Simulation summary

With PBEsol on HSE06 geometries, we obtain for iron in an interstitial position in 4H-carborundum (4H polytype, charge +1, spin 3/2, about C3v symmetry, nucleus: Si with 4 C at 1.86 to 1.94 Å and 1 Fe at 2.48 Å, 2.48 Å from the atom with the most spin, mean of 3 alike) (remark: the isotropic part lacks core polarization) a ²⁹Si Fermi contact term of -6.00 MHz and a silicon-29 dipolar hyperfine coupling constant (A∥ − A$_{iso}$)/2 of 0.71 MHz. Calculations on an adlayer of Cp on Mo/N-terminated β-Mo2N(001) (slab area 1.62 × 10⁻¹⁴ cm² per cell) with optB88-vdW//rev-vdW-DF2 (remark: not checked against measurements) yield a mean reaction energy per adsorbate for forming the adlayer from CH$_{4}$(g) and H$_{2}$(g), at 0.6 nm⁻² of 3.87 eV, a mean reaction energy per adsorbate for forming the adlayer from CH$_{4}$(g) and H$_{2}$(g), at 1.2 nm⁻² of 3.89 eV, a mean reaction energy per adsorbate for forming the adlayer from CH$_{4}$(g) and H$_{2}$(g), at 1.9 nm⁻² of 3.90 eV, a mean reaction energy per adsorbate for forming the adlayer from CH$_{4}$(g) and H$_{2}$(g), at 2.5 nm⁻² of 4.03 eV, a mean reaction energy per adsorbate for forming the adlayer from CH$_{4}$(g) and H$_{2}$(g), at 3.1 nm⁻² of 4.14 eV and a mean reaction energy per adsorbate for forming the adlayer from CH$_{4}$(g) and H$_{2}$(g), at 3.7 nm⁻² of 4.26 eV. With LAK on r²SCAN geometries, we obtain for an O atom (bonded to 1 In and 2 Ga; 2.86 Å from the defect) at an O vacancy holding two H (charge +2; as one H on metal and a hydroxyl; the missing O was bonded to 1 In and 2 Ga; nearest metals Ga at 1.6 Å, Ga at 2.0 Å, In at 2.6 Å, Ga at 3.2 Å and Ga at 3.3 Å) in amorphous In-Ga-Zn oxide (In:Ga:Zn = 1:4:1) (remark: such values missed their lab check; a learned potential made the glass) a ¹⁷O NMR quadrupolar coupling parameter C_Q of 5.37 MHz. Calculations on the formation of the SnClBr⁺/Cl⁻ ion pair in electron collisions with free SnCl$_{2}$Br molecules with PBE0-D3(BJ)//ωB97X-D3(BJ) (remark: not checked against measurements) yield a thermodynamic threshold (T = 0 K) of 8.04 eV. Calculations on a Si dangling bond (backed by three O) with added H near the interface of SiO2 on Si(001) (model 4) (depth in a-SiO$_{2}$ = 3.3 Å, relative to interface 1) with HSE (remark: one site in one model) yield a net spin magnetic moment in charge state 0 of 0.00 Bohr magnetons. Calculations on an O atom (neighbours Ga at 1.85 Å (which has 3 O), In at 2.05 Å (5 O), In at 2.14 Å (5 O); 5.68 Å from the defect) at an O vacancy holding one H (charge 0; as H on metal; the missing O was bonded to 1 Ga and 3 Zn; nearest metals Ga at 1.6 Å, Zn at 1.8 Å, Zn at 2.2 Å, Zn at 3.7 Å and Zn at 3.8 Å) in low-density amorphous structure of InGaZnO$_{4}$ at 4.75 grams per cubic centimetre with r²SCAN (remark: not checked against measurements; a learned potential made the glass; this form is never the stable one in HSE06) yield a ¹⁷O a$_{iso}$ of -60.7 MHz, a ¹⁷O hyperfine tensor eigenvalue closest to zero of -51.5 MHz, a ¹⁷O hyperfine tensor eigenvalue of second-largest magnitude of -52.0 MHz and a ¹⁷O hyperfine coupling A$_{zz}$ (largest-magnitude principal value) of -78.5 MHz. Calculations on thermal ALD of Al3Ti on Al-terminated Al3Ti(110) from Ti(CH3)Cl3, then AlCl3, then H2 (doses: 10 Pa for 2 s then 100 Pa for 10 s then 100 Pa for 10 s, with 5 s purges) with a mean-field microkinetic model on RPBE//rev-vdW-DF2 (worse than guessing on published processes) (remark: this model missed its lab check; the model has no sink for the precursor's carbon, so any that stays limits growth; saturation is unsure, as dense layers rebuild the surface; no growth of Al3Ti; that may be false, as this functional puts deposition too far uphill) yield a net Al GPC at 100 °C of 0.00 atoms/nm², a net Ti GPC at 100 °C of 0.00 atoms/nm², a net Al GPC at 200 °C of -0.10 atoms/nm² and a net Ti GPC at 200 °C of -0.035 atoms/nm². With r²SCAN, we obtain for wurtzite AlN with Mg on 25% of the cation sites and Ta on 12.5% of the cation sites (stress-free, one quasi-random Al30Mg12Ta6N48 cell, single domain) (remark: the same calculation in r2SCAN+rVV10 missed its lab check) a d$_{33}$ of 12.4 pm/V, a d$_{31}$ of -4.4 pm/V, a d$_{15}$ of -2.7 pm/V and a d$_{33}$,f of a substrate-clamped film along the c axis of 8.33 pm/V. With HISS, we obtain for an O vacancy with added F near the interface of amorphous Al2O3 on amorphous In3GaZn2O8 (6.7 Å into the amorphous In3GaZn2O8 from interface 2) (remark: one site in one model; shallow levels aren't counted) an only stable charge state within the gap of amorphous In$_{3}$GaZn$_{2}$O$_{8}$ of 1 e. Calculations on wurtzite Al$_{0.75}$Sc$_{0.25}$N with 8.33% Y on the cation sublattice (film orientation (0001), -1% biaxial strain, Al$_{32}$Sc$_{12}$Y$_{4}$N$_{48}$ simulation cell, one quasi-random structure) with DFT-LDA (remark: not checked against measurements) yield a static dielectric constant perpendicular to c at fixed strain of 9.99 and a static relative permittivity ε$_{r}$ along c at constant strain of 13.31. With r²SCAN, we obtain for tellurium substituting for oxygen in m-zirconium(IV) oxide (0 charge state, on the oxygen site with 3 zirconium neighbors between 2.05 and 2.16 Å) an average Bader charge of 2 Zr atoms 2.6 Å from the defect center of 2.46 e, an O Bader charge (one atom, 2.7 Å from the defect center) of -1.31 e, a Zr Bader charge (one atom, 2.8 Å from the defect center) of 2.54 e, an O Bader charge (one atom, 2.8 Å from the defect center) of -1.30 e, an average Bader charge of 3 O atoms 2.9 Å from the defect center of -1.36 e and a Zr Bader charge (one atom, 2.9 Å from the defect center) of 2.60 e. Calculations on an isolated neutral O–Mn atom pair (μ < 0 if Mn is δ−, lowest-energy electronic solution found) with scalar-relativistic r²SCAN yield a dipole moment at R = 0.4 Å of 0.88 D, a dipole moment at R = 0.45 Å of -0.72 D, a dipole moment at R = 0.5 Å of -0.67 D, a dipole moment at R = 0.6 Å of -2.61 D, a dipole moment at R = 0.7 Å of -3.37 D and a dipole moment at R = 0.8 Å of -3.34 D. With r²SCAN+rVV10//rev-vdW-DF2, we obtain for CH$_{3}$OH(ads) → CH$_{2}$OH(ads) + H(ads) on NiSi(010) (Ni/Si termination, b < a < c) (remark: not checked against measurements) a reaction energy with each species adsorbed separately of -0.63 eV. With transition-state theory on rev-vdW-DF2//r²SCAN+rVV10, we obtain for TaCl5 adsorbed on a full inhibitor layer of aniline (bound by aniline → C6H6N* + ½ H2; 2.6 per nm²), less one molecule per cell, on bare Mo(110) (1.54 nm² cell) (remark: not checked against measurements; with estimated vibrations) an Arrhenius E$_{des}$ for intact molecular desorption at 400 °C of 3.32 eV, a log10(k$_{des}$/s⁻¹) for molecular desorption at 250 °C of -14.4, a log10(k$_{des}$/s⁻¹) for molecular desorption at 400 °C of -7.2 and a log10(k$_{des}$/s⁻¹) for molecular desorption at 550 °C of -2.7. With optB88-vdW//r²SCAN+rVV10, we obtain for bis(tert-butylimido)bis(dimethylamido)molybdenum adsorbed on a full inhibitor layer of acetylacetone (enol) (bound by Hacac → C5H7O2* + ½ H2; 3.4 per nm²), less one molecule per cell, on pristine (100) surface of TiN (1.78 nm² of surface per supercell) (remark: not checked against measurements) a molecular adsorption energy (negative if bound) of -1.00 eV. Calculations on C at the coincidence interface of Rh(111) with TiN(001) (one solute atom per 1.00 nm², matched at 16:11 surface cells, rotated by 4.3°, TiN strained by 2.4% and -0.8%) with r²SCAN (remark: not checked against measurements; an idealized interface, with no sites tried inside the TiN; the host has moments that may be an artifact) yield a free-surface segregation energy from an interstitial site in bulk Rh (negative if bound), solute on the Rh fracture surface of -0.79 eV. With HSE06 on r²SCAN geometries, we obtain for a Ga atom (bonded to 4 O; 3.70 Å from the defect) at an O vacancy holding two H (charge 0; as two H on metals; the missing O was bonded to 1 Ga and 3 Zn; nearest metals Ga at 1.9 Å, Zn at 2.0 Å, Zn at 2.0 Å, Zn at 2.3 Å and Ga at 3.4 Å) in amorphous 1:3:6 indium-gallium-zinc oxide (remark: such values missed their lab check; a learned potential made the glass) a ⁷¹Ga quadrupolar coupling constant C_Q of -16.1 MHz. Calculations on gaseous TiCl3Br with PBE0-D3(BJ) yield a μ of 0.22 D, a HOMO level of -9.16 eV, a computed ε$_{LUMO}$ − ε$_{HOMO}$ of 5.48 eV, a ZPE correction to the electronic energy of 14.2 kJ/mol, an entropy at 298 K and standard pressure of 372 J/(mol K) and a harmonic wavenumber of the strongest infrared band of 507 1/cm. With optB88-vdW//rev-vdW-DF2, we obtain for the reaction Ru(dmbd)(CO)3* → Ru(CO)3* + dmbd* on Ru(0001) precovered with 3.8 NH per nm² (1.59 nm² cell, dmbd: 2,3-dimethylbutadiene) (remark: the same calculation in rev-vdW-DF2 missed its lab check on clean surfaces' barriers; a lower path may have been missed; only an estimate, as no saddle converged) an E$_{TS}$ − E$_{IS}$, with the adsorbed reactant as initial state of 1.77 eV and an apparent activation barrier, referenced to the gas-phase reactant of -1.22 eV. Calculations on wurtzite Al$_{0.83}$Sc$_{0.17}$N with 12.5% Lu on the cation sublattice (unstressed, disorder represented by a single Al$_{34}$Sc$_{8}$Lu$_{6}$N$_{48}$ quasirandom cell) with r²SCAN+rVV10 yield a static dielectric constant perpendicular to c at fixed strain of 9.18 and a static relative permittivity ε$_{r}$ along c at constant strain of 12.34. With scalar-relativistic CCSD(T), we obtain for an isolated neutral Sc–Os atom pair (lowest electronic state found, head-on collision, vs. center-of-mass energy) (remark: not checked against measurements) a distance of closest approach r$_{0}$ at E = 300 eV of 0.842 Å and a distance of closest approach r$_{0}$ at E = 1000 eV of 0.624 Å. Calculations on [In(H$_{2}$O)$_{6}$]³⁺(aq) + F⁻(aq) ⇌ [InF(H$_{2}$O)$_{5}$]²⁺(aq) + H$_{2}$O with ωB97M-V/SMD//B3LYP-D4 with no outer waters (remark: this method missed its lab check; the method's mean absolute error on like measurements is 8.1 log units) yield a decadic logarithm of the complexation constant at 25 °C of 21.0 and a standard molar Gibbs energy of reaction at 25 °C of -120.1 kJ/mol. Calculations on polar orthorhombic Hf$_{0.5}$Zr$_{0.5}$O$_{2}$ with Ge substituting for 6.25% of the cations (film orientation (111), biaxial strain -1%, one Hf$_{15}$Zr$_{15}$Ge$_{2}$O$_{64}$ SQS, switching path: uniform, polar ↔ spacer layer swap) with DFT-LDA (remark: the same calculation in r2SCAN+rVV10 missed its lab check; real films switch at far lower fields) yield an E$_{c}$ (intrinsic, max. path slope, forward) of 8.8 MV/cm and an intrinsic E$_{c}$ from the steepest slope of the path (backward) of 8.8 MV/cm. Calculations on (cyclopentadienyl)tris(dimethylamido)hafnium adsorbed on a-Ta$_{2}$O$_{5}$ with an OH site density of 4.7 sites/nm² (1.27 nm² of surface per supercell) with transition-state theory on ωB97M-V//r²SCAN+rVV10 (remark: not checked against measurements; one patch of a glass that a learned potential made; the slab has a lower form) yield an Arrhenius E$_{des}$ for intact molecular desorption at 250 °C of 2.05 eV, a log10(k$_{des}$/s⁻¹) for molecular desorption at 150 °C of -2.4, a log10(k$_{des}$/s⁻¹) for molecular desorption at 250 °C of 2.2, a log10(k$_{des}$/s⁻¹) for molecular desorption at 350 °C of 5.4 and a log10(k$_{des}$/s⁻¹) for molecular desorption at 450 °C of 7.6.